First-principles data

Calculations on P-substituted Al₃Ta(110) (Al-terminated, one Al → P, site depth 1.1 Å) with r2SCAN+rVV10 on rescaled rev-vdW-DF2 geometries (remark: the same calculation in rev-vdW-DF2 missed its lab check on pure metals) yield a substitution energy (P taken from gaseous PH3 minus 3/2 H2, Al returned to solid Al) of 0.29 eV and a segregation energy (from the like site 4.0 Å deep, negative if this site is favored) of -0.12 eV.
With rev-vdW-DF2, we obtain for Hf_Ru in RuSi(110) (CsCl type, Ru/Si termination, depth 0.2 Å) (remark: this method missed its lab check on pure metals) a substitution energy (Hf taken from solid Hf, Ru returned to solid Ru) of -0.22 eV and a segregation energy (from the like site 4.2 Å deep, negative if this site is favored) of -1.79 eV.
Calculations on Ru substituting for one Al atom at a depth of 4.9 Å in Al/Sc-terminated Al₃Sc(111) with r2SCAN+rVV10 on rescaled rev-vdW-DF2 geometries (remark: the same calculation in rev-vdW-DF2 missed its lab check on pure metals) yield a substitution energy (Ru taken from solid Ru, Al returned to solid Al) of -0.14 eV.
With rev-vdW-DF2, we obtain for P in place of one Ti atom 4.0 Å below the Al-terminated Al3Ti(110) surface (P relaxes off the site) (remark: this method missed its lab check on pure metals) a substitution energy (P taken from gaseous PH3 minus 3/2 H2, Ti returned to solid Ti) of 1.28 eV.
With rev-vdW-DF2, we obtain for Ge substituting for one Si atom at a depth of 4.4 Å in Si-terminated tetragonal WSi₂(112) (remark: this method missed its lab check on pure metals) a substitution energy (Ge taken from solid Ge, Si returned to solid Si) of 0.65 eV.
Calculations on Cl in place of one Al atom 4.1 Å below the Al/Co-terminated CoAl(110) surface with RPBE on rescaled rev-vdW-DF2 geometries (remark: the same calculation in rev-vdW-DF2 missed its lab check on pure metals) yield a substitution energy (Cl taken from gaseous HCl minus ½ H2, Al returned to solid Al) of 5.90 eV.
Calculations on a ferromagnetic Co(0001) slab with one Mg-for-Co substitution 1.9 Å below the surface with rev-vdW-DF2 (remark: this method missed its lab check on pure metals) yield a substitution energy (Mg taken from solid Mg, Co returned to ferromagnetic solid Co) of 0.77 eV and a segregation energy (from the like site 4.0 Å deep, negative if this site is favored) of 0.04 eV.
Calculations on Ge substituting for one Mo atom at a depth of 3.1 Å in Si-terminated tetragonal MoSi₂(112) with rev-vdW-DF2 (remark: this method missed its lab check on pure metals) yield a substitution energy (Ge taken from solid Ge, Mo returned to solid Mo) of 3.71 eV and a segregation energy (from the like site 5.0 Å deep, negative if this site is favored) of -0.68 eV.